{"compound": "CuGeF₆", "space_group": "#143", "method": "PBEsol", "magnetic moment [μB per atom]": 0.1}
{"compound": "PdPtRhCr", "space_group": "#99", "system": "+3% biaxial strain in the (100) plane", "method": "vdW-DF-cx", "magnetic moment [μB per atom]": 0.0}
{"compound": "Co₃Ge₂S₂", "space_group": "#166", "system": "+4.5% shear strain between [0001] and [1-100]", "method": "LDA", "magnetic moment [μB per atom]": 0.1}
{"compound": "RuMn", "space_group": "#74", "method": "PBEsol", "magnetic moment [μB per atom]": 1.3}